Simulation summary

r²SCAN predicts that RaY2Si3O10 [P21/m, #11] has a principal EFG component Vzz at the Ra site of 21.2 ×10²¹ V/m², a Ra quadrupolar asymmetry parameter ηQ of 0.29, a principal EFG component Vzz at the Y site of 4.59 ×10²¹ V/m² and an Y quadrupolar asymmetry parameter ηQ of 0.80.